KAgAl2Te4 (space group I41/acd) by HSE -> theoretical smallest direct band-gap energy Eg,dir 2.61 eV
tin(IV) oxide (space group Pbcn, no. 60) by G0W0 with spin-orbit coupling -> theoretical energy gap 3.57 eV [experimental value: SnO2 (tetragonal): band gap 3.6 eV (bulk value)]